First-principles data

Calculations on CH$_3$NCH$_2$* → CH$_3$NCH* + H* on the Ni/Si-terminated NiSi(010) surface (lattice parameters b < a < c) with RPBE//rev-vdW-DF2 yield an activation energy from the adsorbed reactant of 0.96 eV and an E$_{TS}$ − E(gas-phase reactant) of -0.54 eV.
Calculations on the reaction Mo(PhEt)2* → Mo(cyclo[C(CHCH3)CHCHCHCHCH])(PhEt)* + H* on Mo(321) (PhEt: ethylbenzene) with harmonic transition-state theory on r2SCAN+rVV10//rev-vdW-DF2 (remark: the same calculation in rev-vdW-DF2 missed its lab check on barriers) yield a log10 of the forward rate coefficient in s⁻¹ at 200 °C of 9.2, a log10 of the forward rate coefficient in s⁻¹ at 300 °C of 9.8, a log10 of the forward rate coefficient in s⁻¹ at 400 °C of 10.2 and a log10 of the probability of reaction per surface impingement from the gas at 300 °C of 0.0.
With r2SCAN, we obtain for the F$_{O}$–C$_{O}$ center in beta-Ga$_2$O$_3$ (C2/m) (O site (4 × Ga, 1.87–2.07 Å) + O site (3 × Ga, 1.84–1.94 Å), q = -1) (remark: such values missed their lab check) a mean initial-state O 1s binding energy shift of 2 atoms at 2.6 Å from the defect centre, relative to the pristine crystal of -1.05 eV, a mean initial-state O 1s binding energy shift of 2 atoms at 2.7 Å from the defect centre, relative to the pristine crystal of -0.55 eV, a mean initial-state O 1s binding energy shift of 2 atoms at 3.7 Å from the defect centre, relative to the pristine crystal of -0.02 eV, a mean initial-state O 1s binding energy shift of 2 atoms at 3.8 Å from the defect centre, relative to the pristine crystal of -0.29 eV, a mean initial-state O 1s binding energy shift of 2 atoms at 3.9 Å from the defect centre, relative to the pristine crystal of -0.58 eV and an O 1s initial-state CLS (binding-energy scale, perfect-crystal reference) of one atom at a distance of 4.3 Å from the defect centre of -0.08 eV.
With RPBE ΔSCF on r2SCAN+rVV10 geometries, we obtain for a C atom (bonded to 3 H and C; one of 2 alike) of intact adsorbed iPrOH on adsorbate-free Rh(111) (surface coverage 1.01 nm⁻²) a C 1s core-electron binding energy (CEBE) from E$_F$ on a scale anchored to one measured line of 284.56 eV.
With r2SCAN+rVV10, we obtain for one He atom in low-density amorphous form of SiO$_2$ (at the TS, bottleneck of one cell, ring = 9 Si + 9 O, d(bottleneck center–nearest atom) = 2.69 Å in the unperturbed host, guest–host d$_{min}$ = 2.71 Å for He···O) (remark: the glass is a bond-switching model) a largest harmonic wavenumber of the guest species with the host immobilized of 210 1/cm and an ω$_{harm}$ of the guest (2nd highest mode, fixed host) of 70 1/cm.
Calculations on tetragonal (P42/nmc) Hf0.5Zr0.5O2 with Al on 6.25% of the cation sites and compensating vacancies on 1.56% of the O sites (clamped to the polar phase's (001) plane at -1% biaxial strain, in its own lowest orientation, one quasi-random Hf15Zr15Al2O63 cell) with LDA (remark: the same calculation in r2SCAN+rVV10 missed its lab check) yield a total energy relative to the ferroelectric orthorhombic (Pca2_1) film of 5.3 meV per formula unit.
Calculations on H-decorated N_Si near the (001) Si–Al$_2$O$_3$ interface (interface 1 (Al$_2$O$_3$ on the upper Si(001) face), 3.5 Å into the Si) with HSE06 (remark: one site in one model) yield a total spin moment in charge state -2 of 0.00 μ_B.
With r2SCAN, we obtain for Tc on Hf's site in baddeleyite-type HfO2 (net spin 2 μB at charge +1 and 3 μB at charge 0) (remark: such values missed their lab check) a PL band width W(0 K) for electron capture by the +1 state of 0.57 eV.
Calculations on the first intermediate in the aqueous cleavage of the Sn-O bond of Sn(OH)3-OSn(OH)3 (a cluster model of SnO2) by oxalic acid (3 further explicit waters, etchant at 1 mol/L, a path on which the metal first binds the new group; at this point: with the bond whole and a new group other than water on the metal) with B3LYP-D4/C-PCM yield a r(Sn–O_leaving) of 2.016 angstrom.
With RPBE on r2SCAN geometries, we obtain for glide on (0001) with slip vector 1/3[1$\bar{1}$00] in Ti (P6$_3$/mmc) (in-plane biaxial strain of −2% (negative = compressive)) (remark: not checked against measurements) an unstable stacking fault energy γ$_{usf}$ with relaxation only normal to the slip plane of 379 mJ/m² and a GSFE at full slip (normal relaxation only) of 285 mJ/m².
With r2SCAN+rVV10, we obtain for a Nb atom (bonded to 5 Cl) of gaseous niobium pentachloride (NbCl5) (molecule in vacuo) a smallest bonded Nb–Cl distance of 2.27 angstrom and a maximum Nb–Cl bond length of 2.32 angstrom.
With ωB97M-V//PBE0-D3(BJ), we obtain for the gas-phase reaction Al(triaz)3 → Al(triaz)2 + triaz (triaz: 1,3-diisopropyltriazenido) (remark: not checked against measurements) a bond dissociation enthalpy, ΔH_298 of 457.1 kJ/mol, a reaction free energy at 298 K and 1 bar of 378 kJ/mol, a reaction free energy at 500 K and 1 bar of 323 kJ/mol and a reaction free energy at 700 K and 1 bar of 270 kJ/mol.
Calculations on gaseous VI (name: vanadium monoiodide) with PBE0-D3(BJ)//ωB97X-D3(BJ) (remark: not checked against measurements; not a one-electron transition, so may not be a spectrum's first strong band) yield a vertical ionisation energy (VIE) of 7.36 eV.
With PBEsol on rescaled r2SCAN geometries, we obtain for H at a vacancy trap on the Ti sublattice of AlTi (P4/mmm) (remark: not checked against measurements; run without spin, though r2SCAN would give the crystal moments) a log10 of the vacancy-to-host-atom ratio at which half of the hydrogen is trapped at 100 °C of -3.6, a log10 of the vacancy-to-host-atom ratio at which half of the hydrogen is trapped at 400 °C of -2.4 and a log10 of the vacancy-to-host-atom ratio at which half of the hydrogen is trapped at 800 °C of -1.8.
Calculations on rutile TiO2 with 3 Sc for Ti and 1 interstitial Sc in 16 formula units (lowest arrangement found, stress-free, space group P1, the ideal rutile cell's axes a ≤ b, single domain at 0 K and fixed strain) with r2SCAN+rVV10 with PBEsol's Born charges and ε∞ (remark: this method missed its lab check; the rutile cell can't hold a distortion that may lower it; undoped rutile TiO2 comes out much too soft) yield a mean static dielectric constant ε$_0$ of 50.9, an ε$_a$(0) of 47.6, a b-axis static dielectric constant of 47.2 and a static permittivity parallel to the c axis of 57.8.
With r2SCAN with HSE06 band edges, we obtain for Mn$_{i}$ in polar orthorhombic ZrO$_2$ (remark: a lower state may be missing; less sure for a partly filled d or f shell; the host's gap may be too narrow) a transition level ε(4+/3+) measured from the VBM of 2.10 eV, a transition level ε(4+/3+) measured down from the CBM of 3.40 eV, a transition level ε(3+/2+) measured from the VBM of 2.61 eV, a transition level ε(3+/2+) measured down from the CBM of 2.89 eV, a transition level ε(2+/+) measured from the VBM of 3.35 eV and a transition level ε(2+/+) measured down from the CBM of 2.15 eV.
With r2SCAN+rVV10, we obtain for a surface W atom (bonded to H and 10 W, and to C of the adsorbate; level with the adsorbate-free surface's top heavy atom; one of 4 alike) beside reacted HfCp2Me2 (split into C10H10Hf (on W) and 2 × CH3 (on W)) on adsorbate-free W(110) (surface coverage 0.88 nm⁻²) (remark: other products may be lower) a r(W-H) of 2.00 angstrom, a minimum bond distance r$_{min}$(W–W) of 2.69 angstrom, a d$_{max}$(W–W) of 3.18 angstrom and a surface–adsorbate W–C bond length of 2.40 angstrom.
With optB88-vdW//PBE0-D3(BJ), we obtain for the gas-phase reaction ZnCl2 → ZnCl + Cl a reaction enthalpy Δ$_r$H at T = 298 K of 407.3 kJ/mol.
Calculations on an O atom (bonded to 2 Ga and 2 Zn; 2.52 Å from the defect) at an O vacancy holding two H (charge 0; as two H on metals; the missing O was bonded to 2 Ga and 1 Zn; nearest metals Zn at 1.9 Å, Ga at 1.9 Å, Ga at 2.1 Å, Ga at 3.0 Å and Ga at 3.1 Å) in amorphous In-Ga-Zn oxide (In:Ga:Zn = 1:1:4) with LAK on r2SCAN geometries (remark: such values missed their lab check; a learned potential made the glass; includes a lasting rearrangement of the glass; the sign means little, as η is near 1) yield a ¹⁷O quadrupolar coupling constant C_Q of -2.20 MHz.
With PBE0-D3(BJ)//ωB97X-D3(BJ), we obtain for gaseous InH(NEt2) (name: (diethylamido)hydridoindium) (remark: not checked against measurements) a vertical ionisation energy (VIE) of 7.33 eV, a first adiabatic ionization energy of 5.99 eV, a vertical electron affinity (VEA) of 1.02 eV, an adiabatic electron affinity E$_{ea}$ of 1.58 eV and a first VDE of the corresponding monoanion of 1.88 eV.
With transition-state theory on rev-vdW-DF2//r2SCAN+rVV10, we obtain for Ge2H6 adsorbed on Cl-terminated Si$_{0.5}$Ge$_{0.5}$(100)-(2×1) (one Cl per dimer atom) (10 Pa gas pressure, 1.22 nm² cell) (remark: not checked against measurements; a lower, reacted state exists; one random arrangement of the alloy) a log10(equilibrium coverage) of the molecularly adsorbed species at 250 °C, as a fraction of sites and with reactions neglected of -9.9.
With rev-vdW-DF2//r2SCAN+rVV10, we obtain for the reaction H(surface) + 1/2 Cl2(g) → Cl(surface) + 1/2 H2(g) on Si(111) with top-site H termination (one H per top Si atom) and 0.9 Cl per nm² substituted for H (1.15 nm² surface cell) (remark: r2SCAN+rVV10 missed its lab check on metals) an average ΔE of reaction over the coverage range from zero to the present coverage of -1.75 eV.
Calculations on an O atom (bonded to 2 In and 1 Zn; 3.22 Å from the defect) at an O vacancy (charge +2; the missing O was bonded to 3 In; nearest metals In at 2.3 Å, In at 2.5 Å, In at 3.0 Å, In at 3.2 Å and In at 3.5 Å) in amorphous phase of In-Ga-Zn-O with 10:1:1 cation stoichiometry with r2SCAN (remark: not checked against measurements; a learned potential made the glass; without the cell's charged background, about 0.2 eV higher per unit of positive charge; with the core hole its sign may differ) yield an O 1s binding energy shift without final-state effects, relative to the O average in the defect-free film of -0.45 eV and an initial-state oxygen 1s core-electron binding energy minus that of the same atom without the defect of 0.05 eV.
Calculations on a Mo atom (in Cl2MoO; bonded to O and 2 Cl, and to 2 Ru of the surface) of the adsorbed product of the step MoO2Cl2 → MoOCl2* + O* on adsorbate-free Ru(0001) (surface coverage 0.99 nm⁻²) with RPBE ΔSCF on r2SCAN+rVV10 geometries (remark: not checked against measurements; the product may have lower forms; less sure for a transition metal in a compound) yield a binding-energy shift ΔE$_B$ of the Mo 3d5/2 level from that of Mo bound to 2 O and 2 Cl in gaseous MoO$_2$Cl$_2$ after addition of the adsorbate-free surface's work function φ of -5.39 eV.
With r2SCAN, we obtain for SiGe (F-43m) at a substitutional Ga doping level of 7.3×10²⁰ cm⁻³ (Ge-site dopant fraction x = 3.12%) (chemically ordered alloy, periodic neutral impurities, r2SCAN lattice of the undoped host, spin-orbit coupling neglected) (remark: not checked against measurements) a ΔE$_V$ on doping (host-core aligned) of 0.103 eV, an unfolded spectral weight of the valence band maximum of 97 %, an atom-projected weight of Ga at the valence band edge E$_V$ of 3.6 %, a CBM energy of the doped crystal relative to the pristine CBM, after alignment at the host cores of 0.055 eV, a remaining spectral weight at the bottom of the conduction band of 99 % and a CBM weight on Ga of 1.0 %.
With r2SCAN+rVV10, we obtain for vacancy-compensated Ga-doped Hf$_{0.5}$Zr$_{0.5}$O$_2$ (monoclinic, P21/c) with 6.25% Ga on cation sites and 1.56% vacancies on O sites (coherent with the (001) plane of the polar phase at 0% biaxial strain, in its own most stable orientation, one SQS supercell (Hf$_{15}$Zr$_{15}$Ga$_2$O$_{63}$)) (remark: not checked against measurements) an ε$_r$^S (static, mean) of 18.5, an ε$_⊥$ at constant strain (long axis ∥ film normal, twofold axis in the film plane) of 15.9, a mean electronic dielectric constant of 4.70, a minimum principal value of the static relative permittivity tensor at fixed strain of 15.5, a median principal value of the static relative permittivity tensor, constant strain of 19.8 and a maximum principal static dielectric constant, strain-clamped of 20.3.
With LAK on r2SCAN geometries, we obtain for an In atom (bonded to 6 O; 3.16 Å from the defect) at an O vacancy holding two H (charge 0; as two H on metals; the missing O was bonded to 1 In, 1 Ga and 2 Zn; nearest metals Ga at 1.9 Å, Zn at 2.1 Å, Zn at 3.1 Å, In at 3.3 Å and In at 3.4 Å) in amorphous InGaZnO4 (cooled at 270 K/ps) (remark: such values missed their lab check, which had only other elements; a learned potential made the glass; includes a lasting rearrangement of the glass) a C_Q(¹¹⁵In) of -159 MHz.
Calculations on the BHCl$_2$ adsorbate on Ni(111) with optB88-vdW//rev-vdW-DF2 (remark: the same calculation in rev-vdW-DF2 missed its lab check on binding energies) yield a Gibbs adsorption energy within the harmonic approximation at 200 °C and 10 Pa of -0.17 eV, a Gibbs adsorption energy within the harmonic approximation at 300 °C and 10 Pa of 0.09 eV and a Gibbs adsorption energy within the harmonic approximation at 400 °C and 10 Pa of 0.34 eV.
Calculations on a pair of neutral Sc and In atoms in vacuum (most stable electronic state found) with scalar-relativistic r2SCAN yield an E(HOMO) at a distance of 0.7 Å of -3.77 eV, an E(HOMO) at a distance of 0.8 Å of -3.39 eV, an E(HOMO) at a distance of 0.9 Å of -3.14 eV, an E(HOMO) at a distance of 1 Å of -3.14 eV, an E(HOMO) at a distance of 1.1 Å of -3.10 eV and an E(HOMO) at a distance of 1.2 Å of -2.93 eV.
With ωB97M-V//r2SCAN+rVV10, we obtain for SiMe3Cl adsorbed on a free monolayer of MoS2, with one top S in 16 missing (associative (non-dissociative) adsorption at 0.72 nm⁻²) (remark: not checked against measurements) an adsorption energy (negative if bound) of -0.55 eV.
With HSE06+rVV10 on r2SCAN+rVV10 geometries, we obtain for Au/1H-MoS$_2$ monolayer with one upper-face S monovacancy (one Au atom, no substrate) (remark: the same calculation in r2SCAN+rVV10 missed its lab check) a binding energy at the global-minimum site with respect to the free atom, positive if bound of 3.24 eV, an E$_{TS}$ (through-sheet penetration, free atom = 0) of 2.49 eV, an energy at the global minimum site vs. adatom on the pristine sheet of -2.44 eV and a ΔE$_{TS}$ for passing through the sheet (ref. adatom on pristine sheet) of 3.29 eV.
With ωB97M-V//PBE0-D3(BJ), we obtain for the gas-phase reaction GaH2F → GaH2 + F (remark: not checked against measurements) a bond dissociation enthalpy, ΔH_298 of 550.9 kJ/mol, a reaction free energy at 298 K and 1 bar of 512 kJ/mol, a reaction free energy at 500 K and 1 bar of 485 kJ/mol and a reaction free energy at 700 K and 1 bar of 458 kJ/mol.